First-principles data

Ba3 Hf1 O9 Ti2 (space group P4/mmm, no. 123), sheared by +2.25% between the [100] and [001] axes; PBEsol; mean NN distance 2.156 Å; smallest first-neighbour distance of titanium 1.951 Å; maximum first-shell bond length around titanium 2.030 Å